We ran rev-vdW-DF2 on an adatom of H on free-standing monolayer MoS2 (2H) under 4% biaxial tension (remark: depends on the cell's size; not checked against measurements) and found that its binding energy of the free neutral atom to the sheet (positive if bound) is 1.16 eV. We ran r2SCAN+rVV10 on an adatom of Sn on free-standing monolayer 2H-WSe2 (remark: not checked against measurements) and found that its binding energy of the free neutral atom to the sheet (positive if bound) is 0.98 eV. When Zr adsorbed on free-standing single-layer 2H-WS2 is calculated with HSE06 (remark: the same atoms are lower as another defect; not checked against measurements), the binding energy of the free neutral atom to the sheet (positive if bound) is 1.82 eV.